compound; symmetry; theory; result
Ho(C2O4)F·4H2O; C2/c; r2SCAN+rVV10; "zz component of the C electric-field-gradient tensor in its principal axis system 3.78 ×10²¹ V/m²; C-site field-gradient asymmetry parameter 0.28; zz component of the F electric-field-gradient tensor in its principal axis system 4.93 ×10²¹ V/m²; F-site field-gradient asymmetry parameter 0.61"
Y2WO4(TeO3)2; C2/c; r2SCAN meta-GGA; "zz component of the Y electric-field-gradient tensor in its principal axis system -3.03 ×10²¹ V/m²; Y-site field-gradient asymmetry parameter 0.74; zz component of the W electric-field-gradient tensor in its principal axis system -44.1 ×10²¹ V/m²; W-site field-gradient asymmetry parameter 0.04; zz component of the Te electric-field-gradient tensor in its principal axis system -44.6 ×10²¹ V/m²; Te-site field-gradient asymmetry parameter 0.08"